Simulation summary

When oxygen at an interstitial site near the junction of monoclinic-phase HfO2(001) and amorphous SiO2 (5.1 Å into the monoclinic HfO2 from interface 2, bonded to 3 Hf + 1 O at charge +2, bonded to 3 Hf at charge -2) is calculated with HSE06 (remark: one site in one model; this method missed its lab check), the Fermi contact coupling of 17O at the atom carrying the most spin, charge state +1 is -49.8 MHz.

When a Ga vacancy with added H near the interface of amorphous HfO2 on amorphous InGaZnO4 (1.0 Å into the amorphous InGaZnO4 from interface 1) is calculated with HSE06 (remark: one site in one model; this method missed its lab check), the Fermi contact coupling of 17O at the atom carrying the most spin, charge state -1 is -51.9 MHz.

We ran HSE06 on interstitial C near the interface of SiO2 on 4H-SiC(11-20) (0.7 Å into the amorphous SiO2 from interface 2, bonded to 1 C + 1 O at charge +2, bonded to 1 C + 1 O + 1 Si at charge -2) (remark: one site in one model; this method missed its lab check) and found that its Fermi contact coupling of 17O at the atom carrying the most spin, charge state +1 is -34.4 MHz.

When N_O point defect close to the interface of amorphous SiO2 on amorphous InGaZnO4 (0.8 Å into the amorphous InGaZnO4 from interface 1, at a site bonded to 1 Ga + 1 In + 1 Si) is calculated with HSE06 (remark: one site in one model; this method missed its lab check), the Fermi contact coupling of 17O at the atom carrying the most spin, charge state +3 is -36.1 MHz.

We ran HSE06 on near-interfacial O_i defect in an a-HfO2/a-In2O3 stack (2.3 Å into the amorphous In2O3 from interface 2, bonded to 1 In + 1 O at charge +2, bonded to 3 In at charge -2) (remark: one site in one model; this method missed its lab check) and found that its Fermi contact coupling of 17O at the atom carrying the most spin, charge state +2 is -25.7 MHz.